Computed values

## amorphous In-Ga-O with In:Ga = 1:1, In atom (bonded to 5 O; 2.22 Å from the defect) at an O vacancy (charge +2; the missing O was bonded to 4 In; nearest metals In at 2.1 Å, In at 2.2 Å, In at 2.2 Å, In at 2.2 Å and Ga at 3.4 Å)
HSE06 on r2SCAN geometries results
remark: such values missed their lab check, which had only other elements; a learned potential made the glass
C_Q(¹¹⁵In): 177 MHz

## HfO2 [Pca2_1, No. 29], Al_Hf-Ti_Hf pair, in its lowest form at each charge
HSE06 results
remark: the pair may not be bound; the supercell may bias an open shell's anisotropy; it may have changed its form; not checked against measurements
CTL (-2/-3) referenced to the valence band edge, -2% in-plane biaxial strain on (001): 5.458 eV

## amorphous InGaZnO_x (In/Ga/Zn molar ratio 4/1/1), O atom (bonded to 4 In; 2.75 Å from the defect) at an O vacancy holding two H (charge +2; as one H on metal and a hydroxyl; the missing O was bonded to 3 In and 1 Zn; nearest metals In at 2.1 Å, In at 2.3 Å, Zn at 2.3 Å, In at 2.6 Å and Ga at 3.3 Å)
r2SCAN results
remark: such values missed their lab check; a learned potential made the glass
¹⁷O quadrupolar coupling constant C_Q: 2.43 MHz
quadrupolar asymmetry: 0.71

## clean RuAl(110) surface, ordered monolayer of the phosphonic acid C6H2F5O3P (R-PO(OH)2 → RPO3H* + ½ H2, R = pentafluorophenyl), 2.66 molecules per nm², 1 per cell
BEEF-vdW on rev-vdW-DF2 geometries results
remark: this kind of calculation missed its lab check; r2SCAN+rVV10's magnetism here may be an artefact; such changes were mostly too negative
WF shift vs. uncoated substrate: 0.21 eV

## amorphous InGaZnO_x (In/Ga/Zn molar ratio 2/1/1), O atom (bonded to 4 In; 3.83 Å from the defect) at interstitial H (charge -1; as H on metal; nearest metals In at 1.8 Å, In at 2.1 Å, In at 2.8 Å, Ga at 3.1 Å and In at 3.2 Å)
LAK on r2SCAN geometries results
remark: such values missed their lab check; a learned potential made the glass; usually not the lowest form at this charge
¹⁷O quadrupolar coupling constant C_Q: -2.99 MHz

## amorphous InGaZnO4 with a surface OH density of 6.9 nm⁻², band of the Ga-O stretch of O bonded to Ga and Si (the higher in wavenumber of 2 such; one mode per cell) at the reacting site after the step O-H* + O-Si(SiCl3)Cl2* → (O)2Si(SiCl3)Cl* + HCl (earlier: Si2Cl6 binds at O-H and loses Cl as HCl; SiCl3 = trichlorosilyl), 1.2 nm² cell
rev-vdW-DF2 results
remark: such values missed their lab check in r2SCAN+rVV10; one small patch, and a learned potential made the glass; the product may have lower forms
harm. freq.: 571 cm-1

## amorphous GeO2, one triplet O2 molecule, at one cell's lowest site, centred 3.22 Å from the nearest atom of the undisturbed glass, closest contact O to O 3.14 Å
r2SCAN+rVV10 results
remark: not checked against measurements; a learned potential made the glass; the search can miss sites where the gas takes an electron or reacts
incorporation energy E_inc (free-gas reference, negative means bound): -0.28 eV
solution-energy zero-point correction ΔE_ZPE: 0.02 eV

## a shorted capacitor of polar (Pca21) Hf0.5Zr0.5O2 (111) between Rh(111) electrodes, 6 cation planes thick, ordered alloy, fcc Rh strained to fit the film, abrupt single-domain model, polarization counted from cubic fluorite, with 1/2 O added and 1/2 H added for each outermost cation at its top interface, polarized toward the top interface, at the interface that the polarization points toward
r2SCAN+rVV10 results
remark: not checked against measurements
maximum protrusion of film oxygen beyond the film's outermost cations: 1.85 Å

## monoclinic ZrO2(-111), initially bare, with O replaced by 2 F at 6.8 per nm², recoil ejection of ZrF from the surface, kick along the outward normal to the group ZrF as a whole with ligands that it shared with its neighbours, which has 4 Zr-O, 3 Zr-F and 1 F-Zr bonds to the surface and whose Zr lies 2.95 Å below the highest atom, 1.33 nm² cell at 0 K
r2SCAN results
mean length of its Zr-O bonds to the surface before the kick: 2.13 Å
mean length of its Zr-F bonds to the surface before the kick: 2.35 Å
pre-recoil F–Zr bond distance between the kicked species and the surface: 2.22 Å
Zr-F bond length within the group before the kick: 2.02 Å
initial net Bader charge of the group: 1.99 e
net atomic charge from Bader analysis of the Zr atom about to be kicked: 2.72 e

## Ni2Al3 [P-3m1, No. 164], vacancy-mediated migration of antimony, on Al's site, paired with a vacancy of Al, rich limits set by the pure elements or spontaneous vacancies, ignoring other compounds
optB86b-vdW on r2SCAN geometries results
remark: the same calculation in r2SCAN missed its lab check; an upper bound; diffusion in real samples may be far faster
activation energy for diffusion including vacancy formation in the nickel-rich limit: 2.41 eV
activation energy for diffusion including vacancy formation in the aluminum-rich limit: 3.44 eV

## VO(C3H3O4)(C3H4O4)(OH)⁺ (aq), octahedral, singlet, ligand bound by 4 carboxyl O, protonated at carboxyl O ×3; ligand, in any protonation state: malonate
ωB97M-V/SMD//B3LYP-D4 with 12 explicit outer waters results
remark: a species often fell apart among outer waters
Σq_IAO(outer H2O): 0.54 e

## cubic Sc2O3 [Ia-3], F on O's site next to N on O's site, charge 0, C1 symmetry, local vibrational mode: the only one, mainly a stretch of Sc-N
r2SCAN results
remark: its lab check passed, but had no case like this; may lie within the host's longitudinal optical band
harmonic ¹⁴N → ¹⁵N isotope shift for the defect N atom: -13.1 cm-1